First-principles data

We ran HSE06+D3(BJ) on TaPt2SeS4Te in Cm and found that its calculated Eg is 0.00 eV.
We ran SCAN0 on In5PAs2Sb2 in Imm2 and found that its calculated Eg is 0.93 eV.
We ran r2SCAN on TcNiPdSe6 in P312 and found that its calculated Eg is 0.00 eV.
We ran mBEEF on ordered Ga0.5Al0.5O in R-3m (-1.2% strain applied along the [1-100] axis) and found that its calculated Eg is 0.00 eV.